Y2SSe2 (space group Immm, No. 71), (010)-oriented surface, film thickness 11.2 Å by DFT (LDA) -> ionisation energy 5.76 eV
Ga4AlAs3Sb2 (space group R3m, No. 160), (11-20)-oriented surface, film thickness 8.3 Å by revTPSS -> ionisation energy 4.88 eV